Calculated properties

Q: What does HSE06@PBE give for cubic ordered Mg0.75Cd0.25O [Pm-3m] (under 1.5 GPa)?
A: The computed smallest direct gap is 4.856 eV.

Q: What does DFT (PBE) give for Hf5CN4 [I4/mmm] (-1.5% uniaxial strain along [110])?
A: The a-axis lattice constant is 3.198 Å, the c lattice constant is 22.92 Å, the crystal density is 13.61 g/cm3, the average distance from each atom to its closest neighbor is 2.242 Å, the shortest N–neighbor distance in the first coordination shell is 2.242 Å and the longest N–neighbour distance in the first coordination sphere is 2.319 Å.

Experiment gives unstrained BaSe (Fm-3m) a static permittivity of 10.7.
Task: estimate the AM05 result for rock-salt BaSe [Fm-3m] (uniaxially strained by +3.6% along [111]).
Answer: static εr 14.9

Q: What does DFT (PBEsol) give for Ga2Al2PSb3 [P-4m2] (on the lattice of Ga2Al2AsSb3)?
A: The lowest optical phonon frequency at Γ (imaginary shown as negative) is 53.63 cm^-1.